O vacancy near the interface of monoclinic-phase HfO2(001) on an amorphous SiO2 layer, 1.5 Å into the monoclinic HfO2 from interface 1, total charge 0, reaction: the O vacancy + H2 → 2 H on its cations
functional: RPBE
remark: one path at one site in one model; the H2 is bound to the site; the start was held apart, and is no minimum; not checked against measurements
energy of the reaction-path starting point relative to the neutral site and H2 at infinite separation: 0.20 eV

host Hf-O bond close to the interface of an amorphous HfO2 film on amorphous InGaZn4O7, 0.9 Å into the amorphous HfO2 from interface 1, total charge 0, reaction: Hf-O + H2 → Hf-H + H-O
functional: DFT-r2SCAN
remark: one path at one site in one model; an end point may not be fully relaxed; the path dips below its start; not checked against measurements
energy of the reaction-path starting point relative to the neutral site and H2 at infinite separation: 1.58 eV

regular B-N bond near the interface of h-BN on monolayer WSe2, 1.9 Å into the h-BN from interface 1, total charge 0, reaction: among the atoms of B-N + H2, a step that breaks H-H and forms B-H and N-H
functional: RPBE
remark: one path at one site in one model; may include a change elsewhere in the stack; not checked against measurements
energy of the reaction-path starting point relative to the neutral site and H2 at infinite separation: 1.64 eV
final-state energy, E_FS, with the bare neutral site and H2 in the gas phase as the energy zero: 2.91 eV

O-vacancy defect near the interface of an amorphous HfO2 film on amorphous InGaZnO4, 0.5 Å into the amorphous InGaZnO4 from interface 2, total charge 0, reaction: the O vacancy + H2 → 2 H on its cations
functional: RPBE
remark: one path at one site in one model; the H2 is bound to the site; the start is hardly a minimum; the reactants have a lower arrangement; not checked against measurements
energy of the reaction-path starting point relative to the neutral site and H2 at infinite separation: 1.68 eV